Simulation summary

formula	symmetry	system	method	mean distance to the closest neighbouring atom [Å]	slab thickness d between the centres of the outermost atoms [Å]	smallest interatomic separation [Å]
monoclinic ordered W₀.₆Mo₀.₄(001) slab	C2/m, No. 12	14.9 Å film	DFT (PBEsol)	2.663	13.55	2.584